Calculated properties

crystal  symmetry  case  functional  calculated band-gap energy [eV]
VNb3O8F4  Pmm2, orthorhombic  -  HSE06  3.19
AuAg2I3Br2  P-1, triclinic  using the K2AuI3Br2 cell parameters  LC-ωPBE  4.71